{"formula": "MnCuFe2Pt2Ni6", "sg": "I4mm, #107", "xc": "PBEsol", "volume [Å³ per atom]": 12}
{"formula": "Ru4Zn2AlGe", "sg": "P4/mmm, #123", "xc": "r2SCAN", "density of electronic states g(E) within roughly 0.2 eV on either side of the Fermi level [states/eV per atom]": 1.002}
{"formula": "1T-silicon ditelluride", "case": "-2% uniaxial strain along [11-20]", "xc": "optB88-vdW", "computed energy band gap [eV]": 0.0}
{"formula": "InGaAlBSb4", "sg": "Pm, #6", "xc": "TASK", "density of electronic states g(E) within roughly 0.4 eV on either side of the Fermi level [states/eV per atom]": 0.039}